Computed values

Compound & Case & Method & Remark & Result \\
\hline
reaction Ru(EtCp)(dmpd)* → Ru(dmpd)* + (EtCp)* on Ru(0001) precovered with 1.3 dmpd per nm² & 1.59 nm² cell, dmpd: 2,4-dimethylpentadienyl & RPBE//rev-vdW-DF2 & the path may rise further; a lower path may have been missed; only an estimate, as no saddle converged; the reactant is unbound in this method, so this means little & activation barrier relative to the adsorbed reactant 3.06 eV \\
HN(CH3)2* → N(CH3)2* + H* step on the (001) face of Al/Cu-terminated η2-CuAl, indexed with b < c < a & - & r²SCAN+rVV10//rev-vdW-DF2 & the same calculation in rev-vdW-DF2 missed its lab check & activation barrier relative to the adsorbed reactant 1.22 eV; apparent activation energy relative to the gas-phase reactant -0.30 eV \\
N2H4* → NH2NH* + H* on Rh(211) precovered with 5.6 Cl/nm² & A = 1.07 nm² & r²SCAN+rVV10//rev-vdW-DF2 & the same calculation in rev-vdW-DF2 missed its lab check on clean surfaces' barriers; the layer rearranges into a higher form than its reference, and a lower one may exist; the slab's lower magnetic state isn't used & activation barrier relative to the adsorbed reactant 1.04 eV; reverse activation barrier from the separately adsorbed products 0.92 eV; ETS(covered) − ETS(clean), both relative to the gas phase 0.22 eV \\
decomposition of chemisorbed or physisorbed CoF2 to surface-bound CoF and F on Co/Si-terminated CoSi2(110) & - & rev-vdW-DF2 & this method missed its lab check & activation barrier relative to the adsorbed reactant 0.49 eV \\
reaction Ir(cyclo[CH2CH2CHCHCH2CHCHCH])(Cp)* → Ir(Cp)* + cyclo[CH2CH2CHCHCH2CHCHCH]* on Ir(100) & - & r²SCAN+rVV10//rev-vdW-DF2 & the same calculation in rev-vdW-DF2 missed its lab check; an adsorbate's ring lies on the surface, and has nearly left its metal; a much lower path may exist; an earlier saddle may be higher & activation barrier relative to the adsorbed reactant 1.69 eV \\
reaction Mo(CH2CHCH2)Cp(CO)2* → MoCp(CO)2* + CH2CHCH2* on Mo(110) precovered with 4.6 NH per nm² & A = 1.75 nm² & optB88-vdW//rev-vdW-DF2 & the same calculation in rev-vdW-DF2 missed its lab check on clean surfaces' barriers; the barrier may be too high, as the path starts above the reactants' lowest state; the saddle has no imaginary mode on a rigid slab & activation barrier relative to the adsorbed reactant 0.42 eV; apparent activation energy relative to the gas-phase reactant -4.04 eV \\
reaction Al(CH3)3* → Al(CH3)2* + CH3* on Al-terminated RuAl(100) precovered with 1.9 chd per nm² & 1.61 nm² cell, chd: 1,3-cyclohexadiene & RPBE//rev-vdW-DF2 & - & activation barrier relative to the adsorbed reactant 0.82 eV; apparent activation energy relative to the gas-phase reactant 0.60 eV \\
dissociation of adsorbed NH3 into adsorbed NH2 and H on NH-precovered Al/Ni-terminated NiAl(110) (6.4 NH/nm²) & A = 0.94 nm² & RPBE//rev-vdW-DF2 & the surface itself rearranges & activation barrier relative to the adsorbed reactant 1.14 eV \\
cyclo[C(CHC)CHCHCHCH](ads) → cyclo[C(CHC)CCHCHCH](ads) + H(ads) over Al-terminated Ni2Al3 (10-11) & - & rev-vdW-DF2 & this method missed its lab check & activation barrier relative to the adsorbed reactant 1.41 eV \\
reaction Al(iPr-amd)I* → Al(iPr-amd)* + I* on Al/Cu-terminated θ-CuAl2(101) & iPr-amd: N,N'-diisopropylacetamidinate & rev-vdW-DF2 & this method missed its lab check & activation barrier relative to the adsorbed reactant 0.08 eV \\
on-surface decomposition of Al(N(CH3)2)3Cl* to Al(N(CH3)2)3* and Cl* on D0₂₃ ZrAl3(110) with Al termination & - & optB88-vdW//rev-vdW-DF2 & the same calculation in rev-vdW-DF2 missed its lab check & activation barrier relative to the adsorbed reactant 0.73 eV \\